DFT results

We ran rigid-ion Morse (force field) on tetragonal ordered Sr0.5Ca0.5SnO3 (P4/mmm, No. 123) (remark: without LO-TO splitting) and found that its highest zone-center phonon is 783 cm-1.